DFT results

When an N atom (in C9H24N3Zr; bonded to 2 C and Zr; N-C 1.44 to 1.45 Å, N-Zr 2.04 Å) of reacted Zr(NEtMe)4 (split into C9H24N3Zr (on O and Si) and C3H8N (on Si)) on dehydrated amorphous SiO2 surface exposing strained silicon atoms and bearing 1.4 free OH groups per square nanometer (adsorbate coverage of 0.69 per nm²) is calculated with r2SCAN ΔSCF on r2SCAN+rVV10 geometries (remark: its lab check passed, but had no case like this; one small patch, and a learned potential made the glass; the surface is metastable, as it has a lower form; other products may be lower), the N 1s core ionization energy (relative to the vacuum level of the surface with no adsorbate, calibrated using one experimental peak) is 402.90 eV.

We ran HSE06 ΔSCF on r2SCAN+rVV10 geometries on a surface N atom (bonded to 3 Si, and to Hf of the adsorbate; 1.5 Å below the adsorbate-free surface's top heavy atom) beside intact adsorbed HfF4 on amorphous Si3N4 surface with 4.3 NH2 and 4.3 NH groups per nm² (adsorbate coverage of 0.86 per nm²) (remark: its lab check passed, but had no case like this; one small patch, and a learned potential made the glass; the surface is metastable, as it has a lower form) and found that its N 1s core ionization energy (relative to the vacuum level of the surface with no adsorbate, calibrated using one experimental peak) is 401.96 eV and its N 1s binding energy shift relative to the substrate peak is 0.89 eV.